Computed values

Task: estimate the rev-vdW-DF2 result for CH$_3$CH$_2$I adsorbed on the (0001) face of ruthenium after preadsorption of 1.9 C5H4CH3 groups per nm² (1.59 nm² cell).
Answer: shortest bond from adsorbate I to surface Ru 2.69 Å, C-H bond length within the adsorbate 1.10 Å, C-C bond length within the adsorbate 1.50 Å and C-I bond length within the adsorbate 2.29 Å